Computed values

With DFT (PBEsol), we obtain for monoclinic MgCdGe2O4 [Pm] (remark: doubtful: it includes the strain energy of another functional's geometry) a ΔHf of -1.39 eV per atom.
Calculations on orthorhombic CsAlBrF2 [Imm2] with PBEsol+D3(BJ) (remark: doubtful: it includes the strain energy of another functional's geometry) yield a ΔHf of -2.46 eV per atom.
With DFT (PBE), we obtain for orthorhombic CoNiSi2 [Pmc21] (remark: doubtful: it includes the strain energy of another functional's geometry) a ΔHf of -0.51 eV per atom.
Calculations on h-ZrRuP [P-62m] with r2SCAN meta-GGA (remark: doubtful: it includes the strain energy of another functional's geometry) yield a ΔHf of -1.20 eV per atom.
With DFT-LDA, we obtain for L12 trinickel aluminide a ΔHf of -0.49 eV per atom. When it is measured, the formation enthalpy is -153.1 kJ/mol, or -0.3967 eV/atom (cubic, 298 K).
Calculations on Li2VAlO4 [P2/m] with DFT (PBEsol) (remark: doubtful: it includes the strain energy of another functional's geometry) yield a ΔHf of -2.61 eV per atom.
Calculations on tetragonal Hf2AuCuSi4 [P-4m2] with PET-MAD-S 1.6 (machine-learned potential) yield a ΔHf of -0.42 eV per atom.
Calculations on Fe12Pt3Pd [I4/mmm] with r2SCAN meta-GGA (remark: doubtful: it includes the strain energy of another functional's geometry) yield a ΔHf of -0.09 eV per atom.
With DFT (PBE), we obtain for monoclinic ZnIn2Se2Te2 [C2] (remark: doubtful: it includes the strain energy of another functional's geometry) a ΔHf of -0.47 eV per atom.
With DFT (PBE), we obtain for monoclinic Cr3Ru3P2 [Pm] (remark: doubtful: it includes the strain energy of another functional's geometry) a ΔHf of -0.06 eV per atom.
With DFT-LDA, we obtain for CaF2-type cobalt disilicide (remark: doubtful: it includes the strain energy of another functional's geometry) a ΔHf of -0.60 eV per atom. As measured, CoSi2 (Fm-3m) has a formation enthalpy of -24.6 kcal/mol (298 K).
With WC, we obtain for tetragonal LiAlHf2O6 [P4/mmm] (remark: doubtful: it includes the strain energy of another functional's geometry) a ΔHf of -2.35 eV per atom.